Computed values

Formula & Symmetry & Case & Method & Remark & Result \\
\hline
amorphous HfO2 with 6.7 OH per nm² & - & reaction O-[C4H12NSi]* + Hf(MeCp)2Me2 → O-Hf(MeCp)2Me* + [C4H12NSi]Me (Hf(MeCp)2Me2 = dimethylbis(methylcyclopentadienyl)hafnium) at a full inhibitor layer of bis(dimethylamino)dimethylsilane (bound by SiMe2(NMe2)2 + H* → SiC4H12N* + C2H7N; 1.7 per nm²), less one molecule per cell,, 1.19 nm² cell & HSE06-D3(BJ)//r2SCAN+rVV10 & not checked against measurements; an unconfirmed saddle; one patch of a glass that a learned potential made; other bonds change too & saddle-point energy relative to the isolated reactants 1.52 eV; activation barrier relative to the adsorbed state 3.14 eV \\
InGaZnO4 in a low-density amorphous state at 5.53 g/cm³ & - & In atom (with a share of the trapped electrons; neighbours O at 2.08, 2.12, 2.29 and 2.45 Å; nearest metal In at 2.75 Å; 1.55 Å from the defect) at an O vacancy (charge 0; the missing O was bonded to 2 In and 1 Ga; nearest metals In at 1.5 Å, In at 2.0 Å, Ga at 2.9 Å, Ga at 3.2 Å and In at 3.2 Å) & LAK ΔSCF on r2SCAN geometries & not checked against measurements; a learned potential made the glass & E_B(In 3d) − ⟨E_B(In 3d, defect-free film)⟩ -0.31 eV \\
gas-phase SiH3⁺ formation via e⁻ + In(SiH3)2 → In(SiH3) + SiH3⁺ + 2e⁻ & - & - & PBE0-D3(BJ)//ωB97X-D3(BJ) & not checked against measurements & thermochemical threshold at 0 K 9.52 eV \\
single gas-phase pair of neutral Cd and Ba atoms & - & energetically most favorable electronic state identified & scalar-relativistic r2SCAN & - & energy of the next electron configuration found above the lowest at 0.9 Å separation 0.20 eV; energy of the next electron configuration found above the lowest at 1 Å separation 0.78 eV; energy of the next electron configuration found above the lowest at 1.1 Å separation 0.98 eV; energy of the next electron configuration found above the lowest at 1.4 Å separation 1 eV; energy of the next electron configuration found above the lowest at 1.5 Å separation 0.97 eV; energy of the next electron configuration found above the lowest at 1.6 Å separation 0.93 eV \\
Cl-doped 2H-WS2 (P63/mmc) with 1% of S sites substituted (3.7×10²⁰ cm⁻³) & - & layered bulk, neutral dopants in a periodic supercell, undoped r2SCAN+rVV10 lattice parameters, without SOC & LAK on r2SCAN+rVV10 geometries & not checked against measurements; its carriers are neither clearly free nor bound & energy of the conduction valley at 0.25 of the way from K to H relative to the band edge (undoped host) 0.163 eV \\
AbC AcB-stacked antiparallel bilayer PtSe2 & - & 2 GPa out-of-plane compression, bottom-to-top site notation, anions capitalized & rev-vdW-DF2 with spin-orbit coupling & not checked against measurements & valence-band maximum (VBM) energy referenced to the upper vacuum level, at a fraction 0.21 of the path from Γ to K -5.030 eV; VBM weight on layer 1 from the bottom 54 %; VBM weight on layer 2 from the bottom 46 %; conduction-band minimum E_CBM at fractional position 0.50 along Γ→M, with the vacuum level above set to zero -4.711 eV; layer 1 contribution to the CBM (layers counted from the bottom) 43 %; layer 2 contribution to the CBM (layers counted from the bottom) 57 % \\
reaction W(CO)5(OH2)(g) + e⁻ → W(CO)5⁺(g) + H2O(g) + 2e⁻ & - & - & ωB97M-V//ωB97X-D3(BJ) & not checked against measurements; far from the other functionals & thermochemical threshold at 0 K 8.80 eV \\
surface-fluorinated rutile SnO2(110) with F in terminal (4.7 nm⁻²) and bridging (4.7 nm⁻²) sites, plus 2 F in place of each of 3.1 O atoms per nm² & - & reaction O(surface) + 2 HF(g) → 2 F(surface) + H2O(g), cell area 1.29 nm² & r2SCAN+rVV10 & not checked against measurements; a rebuilt layer, which a real surface needn't reach; sensitive to the slab's thickness & integral reaction energy at this coverage, averaged from zero coverage -0.39 eV; mean energy of reaction for raising the coverage from 2.3 per nm² to this value -0.89 eV \\
the reaction Mo(CH3NCH2)(N(CH3)2)3* → Mo(N(CH3)2)3* + CH3NCH2* on Si-terminated hexagonal MoSi2(10-11) & - & - & r2SCAN+rVV10//rev-vdW-DF2 & the same calculation in rev-vdW-DF2 missed its lab check; no saddle, as the path falls straight to the products & top of the proposed energy profile, referenced to the adsorbed reactant 0.10 eV \\
BaZrO3 adopting a defect-pyrochlore lattice & - & at zero stress & DFT-PBEsol & not checked against measurements; the defect-pyrochlore cell's phonons weren't tested & excess energy over the perovskite form 1437.7 meV per formula unit \\
H atom elimination from gaseous CH2FCH=CH2 upon electron capture to leave the CH2FCHCH⁻ anion & - & parent molecule: 3-fluoropropene & r2SCAN-D4//ωB97X-D3(BJ) & not checked against measurements & thermochemical threshold at 0 K 3.52 eV \\
antiperovskite Sc3InN & Pm-3m & r2SCAN structure & DFT-PBEsol & - & G/A (ballistic) across (001) 0.377 ×10¹⁵ S/m²; G/A (ballistic) across (110) 0.368 ×10¹⁵ S/m²; G/A (ballistic) across (111) 0.371 ×10¹⁵ S/m² \\